[r²SCAN] Na2YBiO4 (space group P2/m), 7.5 GPa: lowest zone-centre optic mode frequency (negative when imaginary) = 74.58 cm-1, mean electronic dielectric constant ε∞ = 4.241, orientationally averaged refractive index in the long-wavelength limit = 2.059